DFT results

DFT (PBE) predicts that the (001) surface of MoPt2-type VPt2 in Immm (4.2 Å film) has a density of states within about 0.2 eV of the Fermi energy of 1.884 states/eV per atom.
DFT (PBE) predicts that a (0001) film of Pt2Ga3 (about 10 Å thick, with Al for the outermost Ga) has a density of states within about 0.2 eV of the Fermi energy of 0.173 states/eV per atom.
DFT-LDA predicts that a (010) slab of ZnAsS in Pnma, orthorhombic (5.5 Å film) has a density of states within about 0.2 eV of the Fermi energy of 0.355 states/eV per atom.
DFT (PBEsol) predicts that the (001) surface of Ru in Fm-3m (15.2 Å film) has a density of states within about 0.2 eV of the Fermi energy of 1.349 states/eV per atom.
RPBE gives a (10-10) slab of GaAl in R-3m, rhombohedral (8.3 Å film) (remark: doubtful) a density of states within about 0.2 eV of the Fermi energy of 0.409 states/eV per atom.
DFT-LDA predicts that an isolated sheet of cobalt iodide in P-3m1, trigonal (2 layers) has a density of states within about 0.2 eV of the Fermi energy of 1.486 states/eV per atom, a spin polarization near the Fermi level of 31.68 % and a largest local magnetic moment (spin contribution) of 1.112 Bohr magnetons.
r2SCAN+rVV10 gives a (10-10) slab of TaNb2N3 in P-62m, hexagonal (8.9 Å film) a density of states within about 0.2 eV of the Fermi energy of 0.287 states/eV per atom.
DFT (PBEsol) predicts that the (100) surface of NbO2 in C2/m (18.4 Å film) has a density of states within about 0.2 eV of the Fermi energy of 0.336 states/eV per atom.
DFT (PBE) predicts that the (001) surface of Ta4InTe4Se4 in F-43m (11.2 Å film) has a density of states within about 0.2 eV of the Fermi energy of 0.387 states/eV per atom.
DFT (PBE) predicts that the (111) surface of fluorite-type CoSi2 in Fm-3m (12.3 Å film) has a density of states within about 0.2 eV of the Fermi energy of 0.517 states/eV per atom.
DFT (PBEsol) predicts that a (100) slab of TiPdSi2 in Pmn2_1, orthorhombic (7.8 Å film) has a density of states within about 0.2 eV of the Fermi energy of 0.546 states/eV per atom.
DFT-LDA predicts that a (110) slab of AgCdIn in Fmmm, orthorhombic (9.3 Å film) (remark: doubtful) has a density of states within about 0.2 eV of the Fermi energy of 0.457 states/eV per atom.
MS2 gives an isolated sheet of NbSSe in P6_3mc, hexagonal (1 layer) a density of states within about 0.2 eV of the Fermi energy of 0.886 states/eV per atom.
PBEsol+U gives TiRuO4 in Cmmm, orthorhombic a density of states within about 0.2 eV of the Fermi energy of 0.562 states/eV per atom, a spin polarization near the Fermi level of -35.26 % and a largest local magnetic moment (spin contribution) of 0.803 Bohr magnetons.
DFT (PBEsol) predicts that a (110)-cut slab of cobalt (about 9 Å thick) has a density of states within about 0.2 eV of the Fermi energy of 1.125 states/eV per atom, a spin polarization near the Fermi level of -72.46 % and a largest local magnetic moment (spin contribution) of 1.821 Bohr magnetons.
DFT (PBE) gives a (010) slab of W3Ge2Si4 in C2/m, monoclinic (6.8 Å film) a density of states within about 0.2 eV of the Fermi energy of 0.689 states/eV per atom.